Computed values

| Compound | Symmetry | Case | Functional | Result |
|---|---|---|---|---|
| La4SnGe3 | Cm | -3% biaxial strain in the (010) plane | PBEsol | wavenumber of the lowest-lying optical phonon at the Brillouin zone centre (negative if imaginary) 62.43 cm⁻¹ |
| ZnRu3 | P-6m2, no. 187 | -1% (10-10) biaxial strain | PBEsol | wavenumber of the lowest-lying optical phonon at the Brillouin zone centre (negative if imaginary) 103.9 cm⁻¹ |
| In3AuAs2Te2 | P-4m2, no. 115 | applied [110]–[001] shear of +4.5% | PET-OMat-S (machine-learned potential) | wavenumber of the lowest-lying optical phonon at the Brillouin zone centre (negative if imaginary) 17.60 cm⁻¹ |
| AgSrPO4 | I-4, no. 82 | - | r2SCAN | wavenumber of the lowest-lying optical phonon at the Brillouin zone centre (negative if imaginary) 36.19 cm⁻¹; average ε∞ 2.624; long-wavelength refractive index n∞ averaged over polarisation directions 1.620; Δn (ne − no) -0.022 |
| AlPd2Y | P63/mmc, no. 194 | at 9 GPa | r2SCAN | wavenumber of the lowest-lying optical phonon at the Brillouin zone centre (negative if imaginary) 84.20 cm⁻¹ |
| Zn2Be3SeTe4 | R3m, no. 160 | [11-20] axis strained uniaxially by -1.5% | PBEsol | wavenumber of the lowest-lying optical phonon at the Brillouin zone centre (negative if imaginary) 36.82 cm⁻¹ |
| Sn3STe5 | P3m1 | - | rVV10 | wavenumber of the lowest-lying optical phonon at the Brillouin zone centre (negative if imaginary) -36.73 cm⁻¹ |
| In2ZnSeS3 | Cm, no. 8 | - | SevenNet-0 (machine-learned potential) | wavenumber of the lowest-lying optical phonon at the Brillouin zone centre (negative if imaginary) 65.44 cm⁻¹ |
| Hg4Pb2STe5 | P3m1, no. 156 | lattice fixed to that of Cd2Hg4STe5 | PET-OMAD-S (machine-learned potential) | wavenumber of the lowest-lying optical phonon at the Brillouin zone centre (negative if imaginary) -27.00 cm⁻¹ |
| RhY2Ge | Amm2, no. 38 | - | PET-OMAD-S (machine-learned potential) | wavenumber of the lowest-lying optical phonon at the Brillouin zone centre (negative if imaginary) 103.1 cm⁻¹ |
| BiZnTi | I4/mmm, no. 139 | applied [110]–[001] shear of +3.6% | HSE06 | wavenumber of the lowest-lying optical phonon at the Brillouin zone centre (negative if imaginary) 67.39 cm⁻¹ |
| HfTeF2 | R3m, no. 160 | - | PET-MAD-S 1.6 (machine-learned potential) | wavenumber of the lowest-lying optical phonon at the Brillouin zone centre (negative if imaginary) 117.8 cm⁻¹ |
| Al5Pt | P-3m1, no. 164 | - | r2SCAN | wavenumber of the lowest-lying optical phonon at the Brillouin zone centre (negative if imaginary) 75.40 cm⁻¹ |
| Rb2NaAgTiTe4 | C222 | - | PBEsol | wavenumber of the lowest-lying optical phonon at the Brillouin zone centre (negative if imaginary) 15.78 cm⁻¹ |
| Ni2LiP2 | I4/mmm, no. 139 | +1.5% (001) biaxial strain | PET-OMat-S (machine-learned potential) | wavenumber of the lowest-lying optical phonon at the Brillouin zone centre (negative if imaginary) 138.1 cm⁻¹ |
| Zn2Pt2Ba | I4/mmm, no. 139 | at 2 GPa | HSE06 | wavenumber of the lowest-lying optical phonon at the Brillouin zone centre (negative if imaginary) 63.74 cm⁻¹ |